Relaxed structures from a DFT study of Sb substituting for Si at the coincidence interface of Si-terminated CoSi2(111) with Ti(0001)

They can include metastable forms and reference structures, such as a clean host or a free molecule. Learned potentials proposed many of the starting structures, and made any amorphous part.

A periodic cell (Co35SbSi69Ti48), relaxed in r2SCAN with the first 33 atoms held:
153
Lattice="9.3964 3.255 0 -7.5171 6.51 0 0 0 24.5495" pbc="T T T"
Ti -2.582 3.976 19.993
Ti -0.262 5.551 19.993
Ti -2.786 6.772 19.993
Ti 3.938 2.813 20.149
Ti 2.344 4.962 20.149
Ti 5.002 5.268 20.149
Ti 0.181 2.94 20.342
Ti -5.064 4.898 20.342
Ti -0.746 8.461 20.342
Ti 1.876 1.006 20.948
Ti 7.598 4.386 20.948
Ti 1.81 7.652 20.948
Si 1.96 3.298 22.224
Si 5.571 3.313 22.224
Si 3.753 6.433 22.224
Si 0.003 0.008 22.316
Si -1.723 3.297 22.284
Si -3.803 6.368 22.284
Si -0.104 6.634 22.284
Co 3.776 2.086 22.809
Co -1.877 5.433 22.825
Co 1.795 5.466 22.809
Co 5.712 5.491 22.809
Co 0.103 2.148 22.915
Co -5.711 5.361 22.915
Co -0.022 8.79 22.915
Si -3.765 4.341 23.73
Si 0.013 4.343 23.73
Si 3.761 4.348 23.66
Si -1.878 7.614 23.73
Si 1.922 1.044 23.759
Si 7.541 4.407 23.759
Si 1.82 7.592 23.759
Si 3.77 2.17 0.635
Si -1.873 5.436 0.637
Si 1.874 5.436 0.635
Si 5.652 5.446 0.637
Si 0.031 2.184 0.682
Si -5.639 5.413 0.683
Si -0.007 8.71 0.683
Co 1.908 1.089 1.446
Co -3.746 4.348 1.435
Co 0.005 4.358 1.434
Co 3.766 4.351 1.364
Co 7.522 4.373 1.448
Co -1.877 7.603 1.435
Co 1.87 7.59 1.447
Si 0.009 0.01 2.201
Si -1.869 3.28 2.209
Si 1.894 3.271 2.189
Si 5.639 3.272 2.192
Si -3.741 6.512 2.207
Si -0.005 6.518 2.209
Si 3.766 6.512 2.193
Si 1.896 1.098 3.737
Si -3.747 4.351 3.735
Si 0.015 4.362 3.734
Si 3.772 4.356 3.694
Si 7.533 4.362 3.741
Si -1.871 7.615 3.735
Si 1.888 7.611 3.739
Co 0.016 0.014 4.493
Co -1.862 3.275 4.503
Co 1.898 3.272 4.48
Co 5.649 3.279 4.487
Co -3.747 6.519 4.5
Co 0.008 6.534 4.503
Co 3.766 6.518 4.487
Si 0.019 2.185 5.246
Si 3.775 2.185 5.244
Si -5.626 5.433 5.256
Si -1.866 5.442 5.263
Si 1.887 5.437 5.251
Si 5.65 5.445 5.254
Si 0.012 8.704 5.257
Si 0.029 0.014 6.785
Si -1.854 3.288 6.794
Si 1.898 3.266 6.775
Si 5.658 3.291 6.783
Si -3.734 6.521 6.791
Si 0.009 6.547 6.791
Si 3.759 6.521 6.783
Co 0.023 2.183 7.536
Co 3.786 2.18 7.542
Co -5.608 5.429 7.556
Co 1.861 5.432 7.556
Co -1.851 5.456 7.568
Co 5.66 5.471 7.556
Co 0.02 8.723 7.559
Si 3.776 4.366 8.249
Si 1.897 1.101 8.325
Si -1.848 7.626 8.345
Si 1.897 7.603 8.323
Si -0.004 4.33 8.369
Si -3.722 4.379 8.377
Si 7.534 4.386 8.361
Si 0.026 2.156 9.793
Si 3.79 2.197 9.791
Si -5.618 5.441 9.792
Si 1.856 5.412 9.815
Si -1.856 5.48 9.821
Si 5.654 5.486 9.818
Si 0.051 8.73 9.785
Co 3.738 4.364 10.527
Co 1.872 1.097 10.653
Co -0.059 4.256 10.742
Co 7.549 4.364 10.71
Co -3.739 4.478 10.744
Co -1.767 7.645 10.703
Co 1.922 7.593 10.651
Si 1.955 3.257 11.337
Si 5.57 3.37 11.287
Si 0.124 6.378 11.307
Si 3.809 6.466 11.311
Si -3.7 6.745 11.283
Si 1.882 9.743 11.31
Sb -2.009 3.283 12.025
Ti -0.089 8.536 12.447
Ti -5.501 5.513 12.498
Ti 0.195 2.002 12.782
Ti -1.971 5.845 12.847
Ti 3.626 4.407 13.17
Ti 0.753 4.645 13.326
Ti 2.057 6.934 13.275
Ti 2.675 1.441 13.39
Ti 5.044 2.032 13.485
Ti 6.65 4.335 13.462
Ti 5.167 6.631 13.619
Ti 1.824 9.397 14.201
Ti -1.799 3.995 15.086
Ti -0.284 6.384 15.179
Ti -5.179 4.813 15.399
Ti -3.098 6.538 15.387
Ti 6.669 2.424 15.533
Ti 0.697 3.113 15.477
Ti 2.638 5.751 15.516
Ti 3.322 2.952 15.559
Ti 5.276 4.777 15.712
Ti 1.65 0.778 15.905
Ti -1.357 1.323 15.867
Ti 1.773 8.511 16.504
Ti -3.667 3.509 17.42
Ti 0.951 4.943 17.507
Ti 4.821 1.803 17.598
Ti -1.781 5.448 17.656
Ti 3.638 4.342 17.879
Ti -1.036 2.793 17.952
Ti -4.666 6.093 17.969
Ti 0.083 7.508 18.022
Ti 1.926 2.217 18.213
Ti 6.666 3.839 18.216
Ti 2.975 6.949 18.19
Ti 0.018 0.069 18.993

A periodic cell (Co35SbSi69Ti48), relaxed in r2SCAN with the first 33 atoms held:
153
Lattice="9.3964 3.255 0 -7.5171 6.51 0 0 0 24.5495" pbc="T T T"
Ti -2.582 3.976 19.993
Ti -0.262 5.551 19.993
Ti -2.786 6.772 19.993
Ti 3.938 2.813 20.149
Ti 2.344 4.962 20.149
Ti 5.002 5.268 20.149
Ti 0.181 2.94 20.342
Ti -5.064 4.898 20.342
Ti -0.746 8.461 20.342
Ti 1.876 1.006 20.948
Ti 7.598 4.386 20.948
Ti 1.81 7.652 20.948
Si 1.96 3.298 22.224
Si 5.571 3.313 22.224
Si 3.753 6.433 22.224
Si 0.003 0.008 22.316
Si -1.723 3.297 22.284
Si -3.803 6.368 22.284
Si -0.104 6.634 22.284
Co 3.776 2.086 22.809
Co -1.877 5.433 22.825
Co 1.795 5.466 22.809
Co 5.712 5.491 22.809
Co 0.103 2.148 22.915
Co -5.711 5.361 22.915
Co -0.022 8.79 22.915
Si -3.765 4.341 23.73
Si 0.013 4.343 23.73
Si 3.761 4.348 23.66
Si -1.878 7.614 23.73
Si 1.922 1.044 23.759
Si 7.541 4.407 23.759
Si 1.82 7.592 23.759
Si 3.77 2.163 0.636
Si -1.873 5.43 0.637
Si 1.873 5.431 0.636
Si 5.652 5.439 0.636
Si 0.03 2.179 0.683
Si -5.64 5.407 0.684
Si -0.008 8.704 0.683
Co 1.907 1.081 1.448
Co -3.745 4.34 1.434
Co 3.765 4.344 1.366
Co 0.005 4.352 1.435
Co 7.521 4.365 1.448
Co -1.878 7.595 1.434
Co 1.869 7.585 1.448
Si 0.008 0.003 2.208
Si -1.868 3.272 2.209
Si 1.893 3.262 2.191
Si 5.639 3.263 2.192
Si -3.741 6.502 2.207
Si -0.006 6.51 2.211
Si 3.765 6.504 2.191
Si 1.893 1.081 3.741
Si -3.745 4.334 3.733
Si 0.016 4.347 3.734
Si 3.771 4.34 3.697
Si 7.533 4.347 3.74
Si -1.872 7.598 3.734
Si 1.885 7.598 3.741
Co -1.858 3.259 4.504
Co 1.896 3.253 4.484
Co 5.65 3.26 4.487
Co -7.506 6.511 4.503
Co -3.747 6.499 4.499
Co 0.005 6.518 4.506
Co 3.766 6.504 4.485
Si 3.775 2.164 5.24
Si 1.888 5.42 5.247
Si 5.651 5.428 5.246
Si 0.018 2.168 5.264
Si -5.629 5.418 5.258
Si -1.866 5.423 5.273
Si 0.011 8.684 5.266
Si 1.895 3.238 6.78
Si -1.849 3.268 6.794
Si 5.666 3.257 6.782
Si -7.502 6.512 6.796
Si -3.737 6.484 6.787
Si 0.001 6.512 6.794
Si 3.767 6.507 6.78
Co 3.793 2.133 7.534
Co 1.862 5.415 7.546
Co 5.673 5.448 7.544
Co 0.013 2.171 7.568
Co -5.624 5.418 7.557
Co -1.859 5.422 7.586
Co 0.019 8.677 7.574
Si 3.778 4.332 8.194
Si 1.889 1.086 8.342
Si 1.895 7.591 8.345
Si -0.004 4.317 8.399
Si 7.53 4.329 8.357
Si -3.746 4.359 8.366
Si -1.829 7.578 8.371
Si -0.047 2.128 9.826
Si 3.853 2.122 9.764
Si -5.646 5.436 9.793
Si -1.87 5.42 9.849
Si 1.871 5.454 9.781
Si 5.691 5.464 9.799
Si 0.049 8.657 9.843
Co 3.845 4.347 10.411
Co 1.844 1.061 10.662
Co 7.514 4.288 10.718
Co -3.772 4.444 10.737
Co 1.933 7.579 10.704
Co -0.126 4.261 10.774
Co -1.755 7.552 10.767
Si 5.581 3.256 11.298
Si 3.815 6.377 11.298
Si -2.098 3.194 11.417
Si 0.157 6.354 11.421
Si -3.702 6.725 11.358
Si 1.879 9.745 11.427
Sb 2.027 3.334 11.59
Ti -5.413 5.37 12.462
Ti -0.209 2.288 12.7
Ti -1.932 5.457 12.748
Ti -0.049 8.502 12.67
Ti 3.814 4.408 13.333
Ti 6.766 4.44 13.291
Ti 2.152 6.915 13.289
Ti 4.891 1.747 13.387
Ti 2.285 1.395 13.511
Ti 5.433 6.645 13.466
Ti 0.806 4.749 13.604
Ti -7.33 6.493 14.163
Ti -1.931 3.916 15.247
Ti -3.431 6.299 15.214
Ti -0.681 6.34 15.23
Ti 6.487 2.392 15.448
Ti 3.994 7.799 15.392
Ti 0.54 2.907 15.48
Ti 3.228 2.704 15.586
Ti 5.259 4.696 15.597
Ti 2.658 5.448 15.64
Ti 7.921 4.469 15.856
Ti 1.456 7.897 15.878
Ti 1.172 0.482 16.444
Ti 0.766 4.932 17.432
Ti -3.783 3.37 17.47
Ti -2.735 8.158 17.512
Ti -1.923 5.505 17.683
Ti 3.815 4.329 17.917
Ti -1.032 2.766 17.956
Ti -4.635 6.145 18.017
Ti 0.069 7.517 18.038
Ti 1.899 2.361 18.158
Ti 6.579 3.848 18.216
Ti 2.863 7.095 18.157
Ti 1.869 9.759 18.997

A periodic cell (Co35SbSi69Ti48), relaxed in r2SCAN with the first 33 atoms held:
153
Lattice="9.3964 3.255 0 -7.5171 6.51 0 0 0 24.5495" pbc="T T T"
Ti -2.582 3.976 19.993
Ti -0.262 5.551 19.993
Ti -2.786 6.772 19.993
Ti 3.938 2.813 20.149
Ti 2.344 4.962 20.149
Ti 5.002 5.268 20.149
Ti 0.181 2.94 20.342
Ti -5.064 4.898 20.342
Ti -0.746 8.461 20.342
Ti 1.876 1.006 20.948
Ti 7.598 4.386 20.948
Ti 1.81 7.652 20.948
Si 1.96 3.298 22.224
Si 5.571 3.313 22.224
Si 3.753 6.433 22.224
Si 0.003 0.008 22.316
Si -1.723 3.297 22.284
Si -3.803 6.368 22.284
Si -0.104 6.634 22.284
Co 3.776 2.086 22.809
Co -1.877 5.433 22.825
Co 1.795 5.466 22.809
Co 5.712 5.491 22.809
Co 0.103 2.148 22.915
Co -5.711 5.361 22.915
Co -0.022 8.79 22.915
Si -3.765 4.341 23.73
Si 0.013 4.343 23.73
Si 3.761 4.348 23.66
Si -1.878 7.614 23.73
Si 1.922 1.044 23.759
Si 7.541 4.407 23.759
Si 1.82 7.592 23.759
Si 3.768 2.168 0.636
Si -1.876 5.433 0.638
Si 1.871 5.434 0.636
Si 5.649 5.443 0.637
Si 0.027 2.182 0.684
Si -5.642 5.412 0.683
Si -0.011 8.706 0.684
Co 1.903 1.087 1.448
Co -3.749 4.346 1.436
Co 3.762 4.348 1.368
Co 0.002 4.354 1.436
Co 7.517 4.369 1.448
Co -1.88 7.599 1.436
Co 1.867 7.589 1.448
Si 0.004 0.008 2.204
Si -1.874 3.276 2.211
Si 1.89 3.267 2.196
Si 5.634 3.268 2.196
Si -3.746 6.509 2.21
Si -0.008 6.513 2.211
Si 3.761 6.509 2.196
Si 1.887 1.093 3.74
Si -3.755 4.346 3.737
Si 0.008 4.352 3.736
Si 3.763 4.35 3.7
Si 7.522 4.355 3.741
Si -1.879 7.608 3.737
Si 1.878 7.604 3.741
Co 0.004 0.01 4.496
Co -1.872 3.267 4.505
Co 1.891 3.264 4.492
Co 5.638 3.271 4.492
Co -3.755 6.516 4.504
Co 0 6.521 4.505
Co 3.758 6.513 4.492
Si 0.008 2.178 5.254
Si 3.766 2.178 5.261
Si -5.637 5.43 5.253
Si -1.876 5.434 5.266
Si 1.881 5.429 5.261
Si 5.639 5.437 5.261
Si 0.002 8.692 5.253
Si 0.003 0.011 6.792
Si -1.875 3.272 6.795
Si 1.889 3.258 6.79
Si 5.645 3.275 6.79
Si -3.751 6.518 6.794
Si -0.002 6.518 6.795
Si 3.753 6.519 6.79
Co 0.001 2.181 7.55
Co -5.633 5.438 7.548
Co 0.005 8.688 7.549
Co 3.777 2.17 7.568
Co -1.877 5.436 7.569
Co 1.866 5.428 7.567
Co 5.644 5.453 7.568
Si 1.879 1.101 8.342
Si 7.517 4.343 8.343
Si 3.762 4.351 8.281
Si 1.889 7.605 8.341
Si -0.014 4.34 8.357
Si -3.757 4.369 8.357
Si -1.859 7.597 8.358
Si -0.017 2.196 9.795
Si 3.804 2.188 9.82
Si -5.609 5.445 9.795
Si -1.875 5.435 9.823
Si 1.869 5.397 9.82
Si 5.617 5.466 9.819
Si -0.001 8.664 9.795
Co 3.765 4.352 10.592
Co 1.9 1.15 10.667
Co -0.083 4.279 10.726
Co 7.468 4.337 10.668
Co -3.774 4.462 10.725
Co -1.769 7.566 10.728
Co 1.92 7.562 10.665
Si -2.094 3.22 11.332
Si 1.91 3.316 11.338
Si 5.589 3.263 11.341
Si 0.151 6.355 11.332
Si 3.791 6.479 11.334
Si -3.686 6.73 11.328
Sb 0.007 0.006 11.691
Ti -0.212 2.562 12.731
Ti -1.878 5.435 12.69
Ti -0.217 8.309 12.747
Ti -5.185 5.435 12.753
Ti 3.761 4.344 13.198
Ti 2.2 1.615 13.358
Ti 4.855 1.752 13.422
Ti 6.916 4.366 13.363
Ti 0.97 4.7 13.425
Ti 5.449 6.588 13.417
Ti 2.178 7.069 13.355
Ti 0.009 0.013 14.302
Ti -1.852 3.823 15.195
Ti -3.284 6.205 15.198
Ti -0.51 6.256 15.198
Ti 6.533 2.322 15.493
Ti 3.286 2.834 15.542
Ti 0.62 2.952 15.488
Ti 5.309 4.69 15.54
Ti 2.695 5.51 15.541
Ti 4.126 7.756 15.497
Ti 1.666 0.623 16.093
Ti 8.035 4.384 16.098
Ti 1.581 8.008 16.076
Ti -3.708 3.311 17.472
Ti 0.87 4.908 17.466
Ti -2.798 8.074 17.469
Ti -1.88 5.43 17.637
Ti 3.762 4.349 17.899
Ti -1.051 2.741 18.018
Ti -4.62 6.063 18.021
Ti 0.039 7.495 18.018
Ti 1.912 2.244 18.204
Ti 6.504 3.799 18.205
Ti 2.858 7.001 18.206
Ti 0.001 0.006 18.859

A periodic cell (Co35SbSi69Ti48), relaxed in r2SCAN with the first 33 atoms held:
153
Lattice="9.3964 3.255 0 -7.5171 6.51 0 0 0 24.5495" pbc="T T T"
Ti -2.582 3.976 19.993
Ti -0.262 5.551 19.993
Ti -2.786 6.772 19.993
Ti 3.938 2.813 20.149
Ti 2.344 4.962 20.149
Ti 5.002 5.268 20.149
Ti 0.181 2.94 20.342
Ti -5.064 4.898 20.342
Ti -0.746 8.461 20.342
Ti 1.876 1.006 20.948
Ti 7.598 4.386 20.948
Ti 1.81 7.652 20.948
Si 1.96 3.298 22.224
Si 5.571 3.313 22.224
Si 3.753 6.433 22.224
Si 0.003 0.008 22.316
Si -1.723 3.297 22.284
Si -3.803 6.368 22.284
Si -0.104 6.634 22.284
Co 3.776 2.086 22.809
Co -1.877 5.433 22.825
Co 1.795 5.466 22.809
Co 5.712 5.491 22.809
Co 0.103 2.148 22.915
Co -5.711 5.361 22.915
Co -0.022 8.79 22.915
Si -3.765 4.341 23.73
Si 0.013 4.343 23.73
Si 3.761 4.348 23.66
Si -1.878 7.614 23.73
Si 1.922 1.044 23.759
Si 7.541 4.407 23.759
Si 1.82 7.592 23.759
Si 3.768 2.169 0.636
Si -1.876 5.435 0.638
Si 1.872 5.437 0.636
Si 5.65 5.444 0.637
Si 0.028 2.184 0.684
Si -5.643 5.413 0.684
Si -0.01 8.709 0.684
Co 1.904 1.088 1.448
Co -3.75 4.346 1.434
Co 0.002 4.358 1.435
Co 3.763 4.35 1.367
Co 7.519 4.372 1.448
Co -1.881 7.601 1.435
Co 1.866 7.591 1.449
Si 0.004 0.009 2.209
Si -1.873 3.278 2.209
Si 1.889 3.27 2.19
Si 5.636 3.271 2.19
Si -3.745 6.509 2.207
Si -0.009 6.517 2.212
Si 3.761 6.511 2.196
Si 1.885 1.094 3.741
Si -3.753 4.345 3.734
Si 0.005 4.362 3.734
Si 3.764 4.357 3.699
Si 7.53 4.362 3.741
Si -1.878 7.612 3.735
Si 1.879 7.61 3.742
Co 0.006 0.013 4.505
Co -1.867 3.272 4.503
Co 1.884 3.272 4.483
Co 5.648 3.281 4.484
Co -3.755 6.508 4.499
Co -0.002 6.531 4.508
Co 3.758 6.519 4.494
Si 3.767 2.183 5.217
Si 0.009 2.184 5.264
Si -5.636 5.433 5.266
Si -1.875 5.436 5.276
Si 1.881 5.436 5.257
Si 5.644 5.446 5.26
Si 0.001 8.7 5.267
Si -0.004 0.011 6.793
Si -1.863 3.281 6.794
Si 1.884 3.272 6.778
Si 5.658 3.296 6.777
Si -3.751 6.5 6.785
Si 0.006 6.523 6.789
Si 3.755 6.537 6.788
Co 3.783 2.168 7.473
Co 0.002 2.19 7.568
Co -5.636 5.434 7.576
Co -1.872 5.431 7.592
Co 1.857 5.441 7.568
Co 5.659 5.478 7.571
Co 0.006 8.701 7.579
Si 3.766 4.418 8.228
Si 1.825 1.069 8.307
Si -1.782 7.556 8.32
Si -0.009 4.341 8.383
Si -3.758 4.394 8.4
Si 7.516 4.356 8.36
Si 1.885 7.615 8.369
Si -0.016 2.156 9.814
Si 1.858 5.446 9.824
Si 5.649 5.496 9.825
Si 0.016 8.688 9.848
Sb 3.818 2.139 9.859
Si -5.649 5.484 9.854
Si -1.865 5.454 9.87
Co 3.783 4.451 10.581
Co -0.063 4.279 10.743
Co 7.504 4.33 10.7
Co 1.905 7.63 10.713
Co 1.809 1.11 10.771
Co -3.778 4.507 10.782
Co -1.724 7.536 10.877
Si 3.788 6.536 11.31
Si -0.026 0.023 11.423
Si -2.085 3.229 11.352
Si 1.943 3.408 11.401
Si 0.191 6.348 11.434
Si 5.616 3.358 11.461
Si -3.698 6.654 11.655
Ti -0.094 2.393 12.498
Ti -0.037 8.514 12.62
Ti -5.59 5.473 12.733
Ti -1.776 5.364 12.788
Ti 3.824 4.353 13.245
Ti 2.104 6.873 13.303
Ti 2.327 1.699 13.354
Ti -3.935 3.424 13.38
Ti 6.936 4.515 13.395
Ti 4.938 1.73 13.504
Ti 0.987 4.587 13.538
Ti -0.186 0.204 14.203
Ti -1.852 3.638 15.192
Ti -3.243 6.071 15.163
Ti -0.497 6.092 15.3
Ti -0.877 8.74 15.438
Ti 0.644 2.815 15.462
Ti 4.128 7.686 15.467
Ti 3.373 2.834 15.627
Ti 5.498 4.68 15.561
Ti 2.779 5.449 15.567
Ti -5.704 7.076 15.89
Ti 1.602 7.867 15.867
Ti 8.381 4.008 16.475
Ti -2.745 7.972 17.428
Ti -3.782 3.291 17.502
Ti 0.909 4.818 17.481
Ti -1.924 5.361 17.672
Ti 3.767 4.422 17.903
Ti -1.099 2.697 18.015
Ti -4.638 6.07 18.018
Ti 0.017 7.497 17.963
Ti 1.845 2.182 18.172
Ti 6.407 3.731 18.165
Ti 2.791 7.035 18.216
Ti -7.487 6.508 19.001

A periodic cell (Co35SbSi69Ti48), relaxed in r2SCAN with the first 33 atoms held:
153
Lattice="9.3964 3.255 0 -7.5171 6.51 0 0 0 24.5495" pbc="T T T"
Ti -2.582 3.976 19.993
Ti -0.262 5.551 19.993
Ti -2.786 6.772 19.993
Ti 3.938 2.813 20.149
Ti 2.344 4.962 20.149
Ti 5.002 5.268 20.149
Ti 0.181 2.94 20.342
Ti -5.064 4.898 20.342
Ti -0.746 8.461 20.342
Ti 1.876 1.006 20.948
Ti 7.598 4.386 20.948
Ti 1.81 7.652 20.948
Si 1.96 3.298 22.224
Si 5.571 3.313 22.224
Si 3.753 6.433 22.224
Si 0.003 0.008 22.316
Si -1.723 3.297 22.284
Si -3.803 6.368 22.284
Si -0.104 6.634 22.284
Co 3.776 2.086 22.809
Co -1.877 5.433 22.825
Co 1.795 5.466 22.809
Co 5.712 5.491 22.809
Co 0.103 2.148 22.915
Co -5.711 5.361 22.915
Co -0.022 8.79 22.915
Si -3.765 4.341 23.73
Si 0.013 4.343 23.73
Si 3.761 4.348 23.66
Si -1.878 7.614 23.73
Si 1.922 1.044 23.759
Si 7.541 4.407 23.759
Si 1.82 7.592 23.759
Si 3.767 2.168 0.636
Si -1.876 5.433 0.638
Si 1.871 5.434 0.636
Si 5.648 5.442 0.636
Si 0.027 2.182 0.684
Si -5.642 5.411 0.683
Si -0.011 8.706 0.683
Co 1.903 1.087 1.446
Co -3.75 4.345 1.434
Co 3.761 4.348 1.368
Co 0.002 4.355 1.434
Co 7.516 4.368 1.446
Co -1.881 7.599 1.434
Co 1.867 7.588 1.446
Si 0.003 0.007 2.203
Si -1.874 3.274 2.203
Si 1.889 3.267 2.196
Si 5.633 3.267 2.195
Si -3.746 6.508 2.203
Si -0.009 6.514 2.203
Si 3.761 6.508 2.195
Si 1.881 1.095 3.738
Si -3.756 4.343 3.733
Si 3.763 4.35 3.699
Si 7.522 4.348 3.738
Si 0.01 4.351 3.733
Si -1.881 7.609 3.734
Si 1.883 7.606 3.738
Co 0.004 0.009 4.494
Co -1.869 3.256 4.494
Co 1.89 3.264 4.493
Co 5.637 3.27 4.493
Co -3.765 6.516 4.493
Co 0.006 6.527 4.494
Co 3.758 6.512 4.493
Si -1.877 5.433 5.224
Si 0.009 2.174 5.262
Si 3.766 2.175 5.26
Si -5.641 5.429 5.262
Si 1.879 5.43 5.26
Si 5.64 5.436 5.26
Si 0.004 8.695 5.262
Si 0.004 0.009 6.787
Si -1.867 3.256 6.779
Si 1.899 3.251 6.784
Si 5.645 3.284 6.784
Si -3.767 6.516 6.778
Si 0.007 6.53 6.779
Si 3.744 6.511 6.784
Co -1.876 5.434 7.481
Co 0.009 2.168 7.567
Co 3.773 2.163 7.574
Co -5.646 5.434 7.566
Co 1.864 5.432 7.574
Co 5.65 5.45 7.574
Co 0.011 8.698 7.566
Si -3.829 4.333 8.313
Si 0.053 4.292 8.312
Si 3.762 4.348 8.277
Si -1.852 7.674 8.312
Si 1.889 1.092 8.365
Si 7.519 4.354 8.366
Si 1.878 7.598 8.366
Si 0.001 2.15 9.824
Si 3.804 2.16 9.845
Si -5.657 5.449 9.823
Si 1.847 5.407 9.845
Si 5.638 5.478 9.845
Si 0.029 8.699 9.823
Sb -1.875 5.433 9.862
Co 3.763 4.349 10.55
Co 1.874 1.102 10.7
Co 7.518 4.334 10.7
Co 1.896 7.607 10.7
Co -0.024 4.219 10.843
Co -3.851 4.436 10.842
Co -1.75 7.642 10.843
Si 0.004 0.008 11.361
Si 1.99 3.272 11.363
Si 5.58 3.352 11.363
Si 3.716 6.422 11.362
Si -2.162 3.147 11.558
Si 0.247 6.327 11.558
Si -3.711 6.824 11.557
Ti -0.078 2.287 12.559
Ti -5.498 5.449 12.559
Ti -0.052 8.562 12.557
Ti -1.875 5.433 12.803
Ti 3.763 4.349 13.238
Ti 2.328 1.607 13.431
Ti 6.851 4.475 13.432
Ti 2.106 6.96 13.43
Ti 4.955 1.822 13.471
Ti 0.981 4.575 13.473
Ti 5.352 6.644 13.471
Ti 0.002 0.004 14.158
Ti -1.901 3.811 15.21
Ti -0.458 6.223 15.208
Ti -3.266 6.265 15.21
Ti 6.61 2.309 15.426
Ti 0.571 2.899 15.427
Ti 4.105 7.836 15.427
Ti 3.278 2.838 15.583
Ti 5.313 4.687 15.586
Ti 2.695 5.524 15.584
Ti 1.576 0.627 16.122
Ti 8.079 4.312 16.123
Ti 1.634 8.103 16.123
Ti -3.744 3.341 17.466
Ti 0.87 4.861 17.463
Ti -2.754 8.098 17.465
Ti -1.874 5.433 17.646
Ti 3.76 4.347 17.919
Ti -1.06 2.741 17.982
Ti -4.615 6.071 17.982
Ti 0.048 7.488 17.982
Ti 1.915 2.231 18.22
Ti 6.516 3.807 18.219
Ti 2.854 7.005 18.219
Ti 0.002 0.008 18.898

A periodic cell (Co35SbSi69Ti48), relaxed in r2SCAN with the first 33 atoms held:
153
Lattice="9.3964 3.255 0 -7.5171 6.51 0 0 0 24.5495" pbc="T T T"
Ti -2.582 3.976 19.993
Ti -0.262 5.551 19.993
Ti -2.786 6.772 19.993
Ti 3.938 2.813 20.149
Ti 2.344 4.962 20.149
Ti 5.002 5.268 20.149
Ti 0.181 2.94 20.342
Ti -5.064 4.898 20.342
Ti -0.746 8.461 20.342
Ti 1.876 1.006 20.948
Ti 7.598 4.386 20.948
Ti 1.81 7.652 20.948
Si 1.96 3.298 22.224
Si 5.571 3.313 22.224
Si 3.753 6.433 22.224
Si 0.003 0.008 22.316
Si -1.723 3.297 22.284
Si -3.803 6.368 22.284
Si -0.104 6.634 22.284
Co 3.776 2.086 22.809
Co -1.877 5.433 22.825
Co 1.795 5.466 22.809
Co 5.712 5.491 22.809
Co 0.103 2.148 22.915
Co -5.711 5.361 22.915
Co -0.022 8.79 22.915
Si -3.765 4.341 23.73
Si 0.013 4.343 23.73
Si 3.761 4.348 23.66
Si -1.878 7.614 23.73
Si 1.922 1.044 23.759
Si 7.541 4.407 23.759
Si 1.82 7.592 23.759
Si 3.771 2.165 0.637
Si -1.873 5.431 0.638
Si 1.875 5.431 0.636
Si 5.652 5.441 0.636
Si 0.03 2.18 0.683
Si -5.64 5.41 0.683
Si -0.008 8.704 0.683
Co 1.907 1.085 1.447
Co -3.747 4.343 1.434
Co 3.768 4.346 1.367
Co 0.006 4.353 1.435
Co 7.521 4.367 1.447
Co -1.877 7.597 1.436
Co 1.87 7.585 1.448
Si 0.008 0.003 2.201
Si -1.87 3.274 2.204
Si 1.896 3.266 2.19
Si 5.639 3.264 2.196
Si -3.741 6.505 2.208
Si -0.004 6.511 2.212
Si 3.765 6.506 2.197
Si 1.897 1.086 3.739
Si -3.751 4.342 3.733
Si 0.018 4.349 3.733
Si 3.778 4.347 3.698
Si 7.531 4.348 3.738
Si -1.87 7.601 3.736
Si 1.887 7.593 3.74
Co -1.868 3.265 4.494
Co 1.908 3.264 4.483
Co 5.652 3.262 4.494
Co -7.503 6.506 4.492
Co -3.747 6.508 4.503
Co 0.008 6.516 4.509
Co 3.768 6.506 4.496
Si 0.019 2.173 5.216
Si 3.777 2.17 5.256
Si -5.627 5.42 5.265
Si -1.867 5.428 5.27
Si 1.892 5.426 5.267
Si 5.65 5.431 5.261
Si 0.014 8.686 5.264
Si -1.87 3.276 6.78
Si 1.919 3.259 6.774
Si 5.655 3.253 6.784
Si -7.495 6.501 6.781
Si -3.729 6.498 6.786
Si 0.01 6.523 6.792
Si 3.771 6.508 6.795
Co 0.019 2.18 7.465
Co 3.801 2.154 7.57
Co -5.617 5.419 7.572
Co -1.87 5.436 7.585
Co 1.88 5.426 7.582
Co 5.663 5.445 7.572
Co 0.029 8.671 7.575
Si 1.96 1.054 8.292
Si 3.777 4.342 8.269
Si 7.466 4.291 8.3
Si -0.001 4.411 8.315
Si -3.74 4.354 8.379
Si -1.831 7.594 8.39
Si 1.907 7.593 8.372
Sb -0.009 2.156 9.836
Si 3.808 2.164 9.828
Si 5.669 5.439 9.84
Si -5.622 5.452 9.825
Si -1.849 5.426 9.855
Si 1.859 5.412 9.859
Si 0.068 8.664 9.856
Co 3.773 4.33 10.537
Co -3.747 4.424 10.732
Co 1.958 7.609 10.716
Co 1.931 1.083 10.779
Co 7.486 4.254 10.79
Co -1.734 7.57 10.754
Co -0.078 4.337 10.863
Si 5.564 3.25 11.345
Si 3.804 6.404 11.315
Si -3.635 6.709 11.331
Si 0.17 6.42 11.435
Si -2.145 3.181 11.546
Si 1.988 3.344 11.455
Si 1.913 9.692 11.591
Ti -5.282 5.385 12.52
Ti -0.112 2.346 12.684
Ti -0.076 8.506 12.737
Ti -1.907 5.457 12.751
Ti 3.732 4.306 13.258
Ti 6.807 4.454 13.34
Ti 2.187 7.007 13.31
Ti 2.309 1.538 13.367
Ti 4.897 1.727 13.416
Ti 0.893 4.72 13.491
Ti 5.341 6.59 13.502
Ti -7.265 6.547 14.211
Ti -1.974 3.896 15.24
Ti -3.451 6.298 15.189
Ti -0.649 6.3 15.199
Ti 6.479 2.355 15.489
Ti 0.508 2.935 15.46
Ti 4.004 7.797 15.457
Ti 3.175 2.678 15.57
Ti 5.223 4.641 15.571
Ti 2.656 5.446 15.6
Ti 7.912 4.458 15.901
Ti 1.464 7.905 15.893
Ti 1.169 0.505 16.473
Ti 0.772 4.934 17.433
Ti -3.78 3.327 17.468
Ti -2.783 8.144 17.496
Ti -1.925 5.5 17.662
Ti 3.818 4.314 17.904
Ti -1.036 2.77 17.964
Ti -4.639 6.131 18.022
Ti 0.057 7.511 18.029
Ti 1.896 2.363 18.164
Ti 6.567 3.847 18.224
Ti 2.854 7.083 18.17
Ti 1.858 9.754 18.999
